Calculated properties

We ran r²SCAN on Tb2Ni2In (Cmmm) and found that its crystal density is 8.99 g/cm3, its formation energy with respect to competing phases is -35 meV/atom and its DOS at the Fermi level is 0.53 per eV per atom.